Calculated properties

rock-salt TiC (space group Fm-3m) was studied in vdW-DF3-opt1, where its near-Fermi-level density of states (DOS, window half-width ≈ 0.4 eV) equals 0.160 states/eV per atom.

Ta4Mo3 (space group R-3m) was studied in OFR2, where its near-Fermi-level density of states (DOS, window half-width ≈ 0.4 eV) equals 0.809 states/eV per atom.